rev-vdW-DF2//r2SCAN+rVV10 run on α-AlF3(01-12) at its sixfold site, reaction Al(Me2amd)* + F* + H(Me2amd)(g) → Al(Me2amd)2* + HF(g) (Me2amd = N,N'-dimethylacetamidinate) at a top Al atom (originally bonded to 6 F), 1.92 nm² cell (remark: not checked against measurements; a state may be metastable) finished: ligand uptake energy (negative = exothermic) = 1.72 eV
HSE06-D3(BJ)//r2SCAN+rVV10 run on fluorine-terminated bixbyite-type Y2O3(111) with a F surface density of 3.1 nm⁻², reaction Y(OCH3)2* + F* + CH3OH(g) → Y(OCH3)3* + HF(g) at a top Y atom (originally bonded to 3 O and 3 F), in-plane supercell area: 1.94 nm2 (remark: not checked against measurements) finished: ligand uptake energy (negative = exothermic) = 0.49 eV
HSE06-D3(BJ)//r2SCAN+rVV10 run on NiF2(110), reaction Ni* + F* + Ga(NMe2)3(g) → Ni(NMe2)* + GaF(NMe2)2(g) at a top Ni atom (originally bonded to 5 F), 1.20 nm² cell (remark: not checked against measurements) finished: ligand uptake energy (negative = exothermic) = 0.80 eV
r2SCAN+rVV10 run on SrF2 (111) surface, reaction Sr* + F* + HBr(g) → SrBr* + HF(g) at a top Sr atom (originally bonded to 7 F), in-plane supercell area: 1.29 nm2 (remark: not checked against measurements) finished: ligand uptake energy (negative = exothermic) = -0.31 eV